rVV10 run on hexagonal B3N2As in #194, in the unit cell of B3N2P (remark: doubtful: the gap is so narrow that the bands may be inverted) finished: hole effective mass m_h* harmonically averaged over directions = 0.042 m0